Computed values

Crystal  Space group  System  Theory  Result
ordered ScGa0.5Al0.5O3  Cm, No. 8  -  DFT (LDA)  average first-shell bond length around the Sc site 2.109 Å
KCoO2  I-4  -1.5% biaxial strain in the (001) plane  DFT-PBE  net magnetic moment μ 0.0 μB/atom